iron indium iridium oxide (FeInIrO6) in P-31c was studied in r2SCAN+U, where its gap slope with pressure equals -6.7 meV/GPa, its calculated gap slope with log volume equals 1.15 eV, its calculated least direct gap slope with log volume equals 0.77 eV, its log moment slope with log volume equals 0.27 and its hydrostatic bulk modulus equals 172 GPa.

BaSeF6 in R-3m was studied in r²SCAN, where its gap slope with pressure equals -5.8 meV/GPa, its calculated gap slope with log volume equals 0.32 eV, its calculated least direct gap slope with log volume equals 0.34 eV and its hydrostatic bulk modulus equals 55.4 GPa.

Within r2SCAN+rVV10, AsS2Sb2 in C2/m is found to have a gap slope with pressure of -102 meV/GPa, a calculated gap slope with log volume of 3.18 eV, a calculated least direct gap slope with log volume of 2.97 eV and a hydrostatic bulk modulus of 31.1 GPa.

Within r2SCAN+U+rVV10, C14H28CoNa2O20 in P-1 is found to have a gap slope with pressure of -43.2 meV/GPa, a calculated gap slope with log volume of 1.08 eV, a calculated least direct gap slope with log volume of 0.37 eV and a hydrostatic bulk modulus of 24.9 GPa.

Within r²SCAN, ZnSnAsP in Cc is found to have a gap slope with pressure of 75.0 meV/GPa, a calculated gap slope with log volume of -5.08 eV, a calculated least direct gap slope with log volume of -5.08 eV and a hydrostatic bulk modulus of 67.8 GPa.

Within r2SCAN+U, rubidium lithium vanadium chloride (Rb2LiVCl6) in C2/m is found to have a gap slope with pressure of -23.2 meV/GPa, a calculated gap slope with log volume of 0.52 eV, a calculated least direct gap slope with log volume of 0.43 eV, a log moment slope with log volume of 0.05 and a hydrostatic bulk modulus of 22.2 GPa.

Within r²SCAN, β-FeP4 in C2/c is found to have a gap slope with pressure of 2.4 meV/GPa, a calculated gap slope with log volume of -0.36 eV, a calculated least direct gap slope with log volume of -0.21 eV and a hydrostatic bulk modulus of 146 GPa.

Within r²SCAN, BaCu2Ge2O7 in Pnma is found to have a gap slope with pressure of 3.3 meV/GPa, a calculated gap slope with log volume of -0.26 eV, a calculated least direct gap slope with log volume of -0.35 eV, a log moment slope with log volume of 0.15 and a hydrostatic bulk modulus of 79.5 GPa.

Within r²SCAN, barium calcium manganese sulfide (BaCaMnS3) in Pnma is found to have a gap slope with pressure of -52.7 meV/GPa, a calculated gap slope with log volume of 2.63 eV, a calculated least direct gap slope with log volume of 2.63 eV, a log moment slope with log volume of 0.13 and a hydrostatic bulk modulus of 50.0 GPa.

Within r2SCAN+rVV10, Ba2BiS5Sb in Cmc21 is found to have a gap slope with pressure of -53.2 meV/GPa, a calculated gap slope with log volume of 2.13 eV, a calculated least direct gap slope with log volume of 4.70 eV and a hydrostatic bulk modulus of 40.0 GPa.

Within r²SCAN, AsFNi in P21 is found to have a gap slope with pressure of -11.7 meV/GPa, a calculated gap slope with log volume of 1.13 eV, a calculated least direct gap slope with log volume of 1.59 eV, a log moment slope with log volume of 0.97 and a hydrostatic bulk modulus of 96.3 GPa.

Within r2SCAN+rVV10, CuSbSe3Sr in P21/m is found to have a gap slope with pressure of 74.5 meV/GPa, a calculated gap slope with log volume of -3.59 eV, a calculated least direct gap slope with log volume of -3.75 eV and a hydrostatic bulk modulus of 48.1 GPa.

Within r2SCAN+rVV10, intermetallic Cs4CdBi2 in R-3m is found to have a gap slope with pressure of 140 meV/GPa, a calculated gap slope with log volume of -1.45 eV, a calculated least direct gap slope with log volume of -2.10 eV and a hydrostatic bulk modulus of 10.4 GPa.

KZnAs in P-6m2 was studied in r2SCAN+rVV10, where its gap slope with pressure equals 94.1 meV/GPa, its calculated gap slope with log volume equals -3.17 eV, its calculated least direct gap slope with log volume equals -3.64 eV and its hydrostatic bulk modulus equals 33.7 GPa.

Within r2SCAN+rVV10, C14H12ClN5 in P-1 is found to have a gap slope with pressure of -73.2 meV/GPa, a calculated gap slope with log volume of 0.86 eV, a calculated least direct gap slope with log volume of 0.72 eV and a hydrostatic bulk modulus of 11.7 GPa.

Within r²SCAN, glaserite-type K3LuO8V2 is found to have a gap slope with pressure of 8.0 meV/GPa, a calculated gap slope with log volume of -0.41 eV, a calculated least direct gap slope with log volume of 0.09 eV and a hydrostatic bulk modulus of 50.9 GPa.

AgCuCdSiS4 in I-4 was studied in r²SCAN, where its gap slope with pressure equals 51.2 meV/GPa, its calculated gap slope with log volume equals -3.72 eV, its calculated least direct gap slope with log volume equals -3.72 eV and its hydrostatic bulk modulus equals 72.6 GPa.

strontium palladium fluoride (SrPdF6) in R-3m was studied in r²SCAN, where its gap slope with pressure equals 0.0 meV/GPa, its calculated gap slope with log volume equals 0.00 eV, its calculated least direct gap slope with log volume equals -0.45 eV and its hydrostatic bulk modulus equals 64.3 GPa.

Cu2CoGeS4 in I-42m was studied in r²SCAN, where its gap slope with pressure equals -16.3 meV/GPa, its calculated gap slope with log volume equals 1.37 eV, its calculated least direct gap slope with log volume equals -0.11 eV, its log moment slope with log volume equals 0.24 and its hydrostatic bulk modulus equals 83.8 GPa.

Within r²SCAN, strontium osmium hydride (Sr2OsH6) in Fm-3m is found to have a gap slope with pressure of 17.4 meV/GPa, a calculated gap slope with log volume of -0.94 eV, a calculated least direct gap slope with log volume of -1.63 eV and a hydrostatic bulk modulus of 54.3 GPa.

Within r²SCAN, Cu2GaAlS4 in I-42m is found to have a gap slope with pressure of 57.3 meV/GPa, a calculated gap slope with log volume of -5.06 eV, a calculated least direct gap slope with log volume of -5.06 eV and a hydrostatic bulk modulus of 88.3 GPa.

Within r²SCAN, potassium palladium carbide (K2PdC2) in P-3m1 is found to have a gap slope with pressure of 35.4 meV/GPa, a calculated gap slope with log volume of -0.99 eV, a calculated least direct gap slope with log volume of -1.05 eV and a hydrostatic bulk modulus of 28.1 GPa.

Ag2MgSnS4 in I-4 was studied in r²SCAN, where its gap slope with pressure equals 22.9 meV/GPa, its calculated gap slope with log volume equals -1.30 eV, its calculated least direct gap slope with log volume equals -1.30 eV and its hydrostatic bulk modulus equals 56.7 GPa.

Within r²SCAN, silver ruthenium vanadium oxide (AgRuVO6) in C2/c is found to have a gap slope with pressure of -15.3 meV/GPa, a calculated gap slope with log volume of 1.40 eV, a calculated least direct gap slope with log volume of 0.08 eV, a log moment slope with log volume of 0.46 and a hydrostatic bulk modulus of 91.4 GPa.

Within r²SCAN, barium gallium tantalum oxide (Ba2GaTaO6) in R-3m is found to have a gap slope with pressure of 27.9 meV/GPa, a calculated gap slope with log volume of -3.90 eV, a calculated least direct gap slope with log volume of -3.90 eV and a hydrostatic bulk modulus of 140 GPa.

barium aluminum iridium oxide (BaAlIrO6) in P312 was studied in r²SCAN, where its gap slope with pressure equals 4.3 meV/GPa, its calculated gap slope with log volume equals -0.39 eV, its calculated least direct gap slope with log volume equals -0.44 eV, its log moment slope with log volume equals 0.08 and its hydrostatic bulk modulus equals 91.1 GPa.

barium erbium silver sulfide (BaErAgS3) in C2/m was studied in r²SCAN (remark: 4f levels left out), where its gap slope with pressure equals -47.2 meV/GPa, its calculated gap slope with log volume equals 2.95 eV, its calculated least direct gap slope with log volume equals 2.87 eV and its hydrostatic bulk modulus equals 62.5 GPa.

silver manganese oxide (AgMnO2) in C2/m was studied in r2SCAN+U, where its gap slope with pressure equals -21.4 meV/GPa, its calculated gap slope with log volume equals 2.33 eV, its calculated least direct gap slope with log volume equals 2.44 eV, its log moment slope with log volume equals 0.21 and its hydrostatic bulk modulus equals 109 GPa.

strontium gallium niobium oxide (Sr2GaNbO6) in I4/m was studied in r²SCAN, where its gap slope with pressure equals 18.8 meV/GPa, its calculated gap slope with log volume equals -3.33 eV, its calculated least direct gap slope with log volume equals -3.33 eV and its hydrostatic bulk modulus equals 177 GPa.

Mg6NiMnO8 in P4/mmm was studied in r2SCAN+U, where its gap slope with pressure equals -12.2 meV/GPa, its calculated gap slope with log volume equals 2.07 eV, its log moment slope with log volume equals 0.08 and its hydrostatic bulk modulus equals 169 GPa.

Within r²SCAN, N8O6P6Sr3 in P-3 is found to have a gap slope with pressure of 44.2 meV/GPa, a calculated gap slope with log volume of -4.10 eV, a calculated least direct gap slope with log volume of -4.10 eV and a hydrostatic bulk modulus of 92.7 GPa.

Within r²SCAN, sodium magnesium rhodium hydride (NaMgRhH6) in F-43m is found to have a gap slope with pressure of -33.0 meV/GPa, a calculated gap slope with log volume of 1.79 eV, a calculated least direct gap slope with log volume of -0.44 eV and a hydrostatic bulk modulus of 54.3 GPa.